First-principles data

According to DFT (r2SCAN), a sheet of ZrSnS2Se2 (No. 6) (1L) has a DOS near EF (about ±0.2 eV) of 0.141 states/eV per atom. According to DFT-PBEsol, a (100)-oriented surface of lanthanum rhodium silicide (LaRhSi3) (No. 107) (8.5 Å thick) (remark: doubtful: the k-mesh, or the interpolation on it, may be too coarse) has a DOS near EF (about ±0.2 eV) of 0.454 states/eV per atom. At the DFT (r2SCAN) level, a lead dopant on a scandium site in zinc blende ScN (No. 216) (1/16 substitution) shows a unit-cell parameter a of 4.905 angstrom, an average distance from the impurity site to the 4 nearest atoms of 2.353 angstrom and a lattice volume change on a per-atom basis of 2.019 %. According to DFT (r2SCAN), SnSi4Ge5 (Cm) has a computed widest band gap in the vicinity of the Fermi level of 0.584 eV and a computed gap between the highest occupied and lowest unoccupied levels of 0.584 eV. According to DFT-PBEsol, a (100)-oriented surface of cobalt nickel silicide (Co2NiSi6) (No. 71) (7.5 Å thick) has a work function Φ of 5.08 eV. At the EAM (force field) level, CoAgCu3 (Imm2) (remark: doubtful: it relaxed to a cell whose proportions differ from the given one's by over 8%) shows a V/N of 13.1 Å³ per atom. At the DFT-PBE level, the (100) surface of orthorhombic NiGe (Pnma) (10.8 Å film) shows an average nearest-neighbor distance of 2.373 angstrom, a separation of the film's two opposite outermost atomic planes of 10.04 angstrom and a smallest interatomic separation of 2.335 angstrom. At the DFT (LDA) level, rhenium oxide (ReO3) (No. 166) shows a DOS near EF (about ±0.4 eV) of 0.215 states/eV per atom.